[r²SCAN+rVV10] hexagonal Nb3ScSe6 (No. 182): total magnetic moment per atom = 0.00 μB per atom
[r²SCAN+D4] rhombohedral Pt7Te6 (No. 166): total magnetic moment per atom = 0.00 μB per atom
[r²SCAN] SnBrF (P212121): total magnetic moment per atom = 0.00 μB per atom
[r²SCAN] TaW3 (Imma): total magnetic moment per atom = 0.00 μB per atom